Calculated properties

[DFT-r2SCAN] low-density amorphous structure of InGaZnO4 at 5.24 grams per cubic centimetre, Ga atom (neighbours O at 1.92, 1.93, 2.03 and 2.15 Å; H at 1.59 Å; nearest metal Zn at 2.95 Å; 1.59 Å from the defect) at an O vacancy holding two H (charge 0; as two H on metals; the missing O was bonded to 2 Ga and 1 Zn; nearest metals Ga at 1.9 Å, Zn at 2.1 Å, Ga at 2.2 Å, In at 3.4 Å and Ga at 3.7 Å) (remark: not checked against measurements; a learned potential made the glass; with the core hole its sign may differ): initial-state Ga 1s core-level binding energy shift relative to the Ga average in the defect-free film = 0.57 eV, Ga 1s BE shift (initial state only, same atom, defective minus pristine) = 0.11 eV
[DFT-r2SCAN] amorphous Ga2O3, Ga atom (bonded to 4 O; 3.60 Å from the defect) at an O vacancy holding one H (charge -1; as H on metal; the missing O was bonded to 3 Ga; nearest metals Ga at 1.7 Å, Ga at 1.9 Å, Ga at 2.2 Å, Ga at 2.7 Å and Ga at 3.2 Å) (remark: not checked against measurements; a learned potential made the glass; metals trap two of the electrons, and in HSE06 such forms are almost never as stable as charge +1; without the cell's charged background, about 0.2 eV higher per unit of positive charge; with the core hole its sign may differ): initial-state Ga 1s core-level binding energy shift relative to the Ga average in the defect-free film = 0.18 eV, Ga 1s BE shift (initial state only, same atom, defective minus pristine) = 0.06 eV
[DFT-r2SCAN] non-crystalline In–Ga–Zn oxide with [In]:[Ga]:[Zn] = 1:3:2, Ga atom (bonded to 5 O; to 4 O without the defect; 3.33 Å from the defect) at an O vacancy holding two H (charge 0; as two H on metals; the missing O was bonded to 1 Ga and 3 Zn; nearest metals Ga at 1.8 Å, Zn at 2.0 Å, Zn at 2.2 Å, Zn at 2.2 Å and Ga at 3.0 Å) (remark: not checked against measurements; a learned potential made the glass; with the core hole its sign may differ): initial-state Ga 1s core-level binding energy shift relative to the Ga average in the defect-free film = -0.17 eV, Ga 1s BE shift (initial state only, same atom, defective minus pristine) = -0.22 eV